DFT results

| compound | case | functional | remark | result |
|---|---|---|---|---|
| α-cristobalite SiO2(101) with 4.9 single silanols per nm² | O atom (in C6H17HfN2O2; bonded to O and Hf) of the adsorbed product of the step O-Hf(NEtMe)3* + H2O2 → O-Hf(NEtMe)2(OOH)* + HNEtMe (earlier: Hf(NEtMe)4 binds at O-H and loses NEtMe as HNEtMe), coverage 0.61 per nm² | r2SCAN on r2SCAN+rVV10 geometries | the product may have lower forms; less sure, as electrons probably drifted into a level that the hole pulls down | Bader charge of O (with the core hole, counting its charge) -0.34 e; adsorbate's gain of Bader electrons with the core hole (which overstates the charge transfer) 0.16 |
| α-Al$_{2}$O$_{3}$ (0001) (hydroxylated, bridging OH: 15.3 nm⁻²) | surface O atom (bonded to 2 Al, and to Zr of the adsorbate; level with the adsorbate-free surface's top heavy atom; one of 2 alike) beside the adsorbed product of the step O-H* + O-ZrCl3* → (O)2ZrCl2* + HCl (earlier: ZrCl4 binds at O-H and loses Cl as HCl), adsorbed at an areal density of 0.73/nm² | r2SCAN on r2SCAN+rVV10 geometries | the product may have lower forms | Bader charge of O (ground state) -1.43 e; Bader charge of O (with the core hole, counting its charge) -0.86 e |
| hydroxylated monoclinic HfO$_{2}$ (-111) facet with 2.3 terminal OH and 2.3 μ-OH groups per nm² | surface O atom (bonded to H and Hf, and to W of the adsorbate; donating an H bond to O; 0.1 Å above the adsorbate-free surface's top heavy atom) beside intact adsorbed WF6, adsorbed at an areal density of 0.76/nm² | r2SCAN on r2SCAN+rVV10 geometries | - | Bader charge of O (ground state) -1.23 e; Bader charge of O (with the core hole, counting its charge) -0.97 e |
| amorphous InGaZnO$_{4}$ surface with OH at an areal density of 6.9 nm⁻² | O atom (in ClMoO2; bonded to Mo; accepting an H bond from O; one of 2 alike) of reacted MoO2Cl2 (split into ClMoO2 (on O) and Cl (on Ga)), adsorbed at an areal density of 0.86/nm² | r2SCAN on r2SCAN+rVV10 geometries | one small patch, and a learned potential made the glass; the surface is metastable, as it has a lower form; other products may be lower | Bader charge of O (ground state) -0.89 e; Bader charge of O (with the core hole, counting its charge) -0.58 e; adsorbate's gain of Bader electrons with the core hole (which overstates the charge transfer) 0.30; range of the initial-state O 1s shifts over the like atoms (highest less lowest) 0.14 eV |